1. Hf-Ir-Al compound Hf2IrAl3 in #40, (011) surface plane: DFT (r2SCAN) surface energy 2.01 J/m^2
2. ordered PtHg0.25Zn0.75 in #47, (100) surface plane: DFT (r2SCAN) surface energy 1.00 J/m^2
3. potassium manganese vanadium oxide K2MnV2O7 in #113, (101) surface plane: r2SCAN+U surface energy 0.44 J/m^2
4. LiIn4P3TeS in #44, (001) surface plane: r2SCAN+rVV10 surface energy 0.49 J/m^2
5. manganese aluminum silicide MnAlSi in #129, (110) surface plane: DFT (r2SCAN) surface energy 1.63 J/m^2
6. osmium aluminum silicide Os4AlSi3 in #146, (01-12) surface plane: DFT (r2SCAN) surface energy 2.54 J/m^2
7. manganese cobalt silicide MnCoSi4 in #64, (110) surface plane, treated as non-magnetic: DFT (r2SCAN) surface energy 1.78 J/m^2
8. titanium tantalum oxide TiTaO4 in #119, (101) surface plane: DFT (PBEsol) surface energy 0.91 J/m^2
9. Fe-Co-Ga compound Fe8Co3Ga in #123, (100) surface plane: DFT (r2SCAN) surface energy 2.37 J/m^2
10. thallium lead indium selenide TlPb2InSe4 in #12, (20-1) surface plane: DFT (r2SCAN) surface energy 0.21 J/m^2
11. spinel magnesium indium oxide, (100) surface plane: DFT (r2SCAN) surface energy 1.24 J/m^2
12. TlSbP2S6 in P21, (001) surface: DFT (r2SCAN) surface energy 0.18 J/m^2
13. vanadium boride VB3 in #12, (001) surface plane: DFT (r2SCAN) surface energy 2.87 J/m^2
14. TaZn2Ga in P4/mmm, (110) surface: DFT (r2SCAN) surface energy 1.87 J/m^2
15. ScSbTe2I2 in #12, (001) surface plane: r2SCAN+D4 surface energy 0.10 J/m^2
16. Li2Ca4SbAsO2 in #123, (100) surface plane: r2SCAN+rVV10 (remark: may be polar) surface energy 1.13 J/m^2
17. tantalum gallium carbide Ta4Ga2C in #227, (211) surface plane: DFT (r2SCAN) surface energy 2.42 J/m^2
18. calcium tin telluride CaSnTe2 in #123, (114) surface plane: r2SCAN+rVV10 surface energy 0.49 J/m^2
19. magnesium nickel oxide MgNiO2 in #166, (10-14) surface plane: r2SCAN+U surface energy 1.11 J/m^2
20. magnesium polonide (MgPo) in #194, (10-12) surface plane: r2SCAN+rVV10 (remark: perhaps lowered by a distortion) surface energy 0.46 J/m^2
21. ordered K0.5Na0.5Cl in #166, (10-14) surface plane: r2SCAN+rVV10 surface energy 0.22 J/m^2
22. Cs4Te3S3 in P1, (010) surface: r2SCAN+rVV10 surface energy 0.27 J/m^2
23. silver scandium indium sulfide Ag2ScInS4 in #74, (001) surface plane: DFT (r2SCAN) surface energy 0.42 J/m^2
24. Th3PoO8 in #8, (112) surface plane: DFT (r2SCAN) surface energy 0.94 J/m^2
25. gadolinium cobalt iridium boride Gd2CoIrB4 in #31, (112) surface plane: r2SCAN+rVV10 (remark: may be polar) surface energy 2.28 J/m^2
26. Bi2O(SeO4)2 in #2, (021) surface plane: DFT (r2SCAN) surface energy 0.28 J/m^2
27. Ti3B4C in R-3m, (01-15) surface: DFT (r2SCAN) surface energy 3.27 J/m^2
28. Na-Ca-Bi compound Na4CaBi2 in #166, (01-12) surface plane: r2SCAN+rVV10 surface energy 0.40 J/m^2
29. Ca11Fe2N10 in Cm, (011) surface: DFT (r2SCAN) (remark: may be polar) surface energy 0.87 J/m^2
30. Mn-Zn compound MnZn3 in #194, (10-10) surface plane: DFT (r2SCAN) surface energy 1.04 J/m^2
31. CaY3O2N2 in I4/mmm, (100) surface: DFT (r2SCAN) surface energy 1.04 J/m^2
32. La2Ac4O6Te3 in #69, (001) surface plane: r2SCAN+rVV10 (remark: may be polar) surface energy 1.71 J/m^2